Calculated properties

crystal	space group	case	method	remark	result
Mg5Pd	P4/mmm	(110) surface, 9.1 Å film	GGA-PBEsol	-	surface energy σ 0.89 J m⁻²
Au2VNb2	I4/mmm, #139	Mn-on-vanadium substitution, 1 out of 5	r2SCAN+rVV10	-	ΔE_sub 0.64 eV
wolframite-type FeVO4	P2/c	(001) surface, 7.1 Å film	PBEsol+U	not the ground state	ionisation energy 6.26 eV
AcSbOSe2	P4/nmm, #129	-	rVV10	-	cell volume per atom 26.3 Å^3/atom
W2TaS3Se3	Cm, #8	2D sheet, 1-layer	mBEEF	doubtful: it includes the strain energy of another functional's geometry	heat of formation -0.69 eV per atom
Cu2PrSi2	I4/mmm, #139	(100) facet, 4.0-Å-thick slab	r²SCAN	-	surface energy σ 1.49 J m⁻²
MnFrSb	P4/nmm, #129	neutral Sb vacancy, 24-atom simulation cell	HSE06	doubtful	total spin moment m_s of the cell 0.000 Bohr magnetons; maximum local spin moment 4.505 Bohr magnetons
Sn2Ga3Au8	C2/m, #12	-	r²SCAN	-	unit-cell parameter a 13.85 angstrom; b-axis lattice constant 7.839 angstrom; c-axis length 5.050 angstrom
Sn2Zr3Se8	C2/m	(110) surface, 6.7 Å film	HISS	-	theoretical smallest valence-to-conduction band gap at the same k-point 1.695 eV
Al2CuPt2Ru	P-4m2, #115	neutral Ru vacancy, 24-atom simulation cell	HSE06	-	DOS within ~0.4 eV of E_F 0.465 states/eV per atom
Al3Co4Ti2	P-3m1, #164	-	PBEsol+DMFT	-	largest paramagnetic-state d-shell local moment at long times 0.341 Bohr magnetons; largest instantaneous d-shell magnetic moment 1.592 Bohr magnetons
BeSrAsH	P4/nmm, #129	neutral Sr vacancy, 32-site supercell, all Δμ = 0 relative to the elemental phases	LAK	doubtful: it includes the strain energy of another functional's geometry	energy of formation 5.21 eV
PbSnSe2	-	neutral Pb-on-Se antisite (next to 3 Pb) in a sheet, 36-atom cell, from the pure elements	rVV10	doubtful	energy of formation 1.42 eV
CoBa2B2O6	C2/m, #12	(100) facet, 8.3-Å-thick slab	GGA-PBEsol	not the ground state	surface energy σ 0.65 J m⁻²
IrLaSbO	P4/nmm, #129	(100) facet, 10.5-Å-thick slab	SevenNet-l3i5 (machine-learned potential)	-	surface energy σ 0.72 J m⁻²
PtK3H5	P4/mbm, #127	In-on-Pt substitution, 1 out of 4	GGA-PBEsol	-	average distance from the impurity site to the 4 nearest atoms 1.767 angstrom; lattice volume change on a per-atom basis 6.758 %